Computed values

r2SCAN+rVV10 shifted to the HSE06 gap run on potassium strontium titanium phosphide (K4Sr2TiP4) (Cc) finished: refractive index for 589 nm light polarised at an angle of 3° to the a-axis = 2.87, refractive index at 589 nm nearly normal to the ab plane = 2.89, refractive index at 589 nm for light polarized along b = 2.92
r2SCAN shifted to the HSE06 gap with spin–orbit coupling run on bismuth triselenide (P21/m) finished: refractive index at 589 nm for light polarized along b = 4.62, refractive index along the c axis at 589 nm = 4.91, RI at 589 nm (along a) = 4.87
r2SCAN+rVV10 shifted to the HSE06 gap run on lithium barium technetium chloride (Li2BaTcCl8) (P-1) finished: n (λ = 589 nm, E at 57° to c) = 1.89, index of refraction at 589 nm along a principal axis tilted 36° from b = 1.96, refractive index for 589 nm light polarised at an angle of 22° to the a-axis = 1.99
r2SCAN+rVV10 shifted to the HSE06 gap run on C10H6Br4Cl2HgN2 (P-4b2) finished: refractive index perpendicular to the c axis at 589 nm = 2.02, refractive index along the c axis at 589 nm = 1.78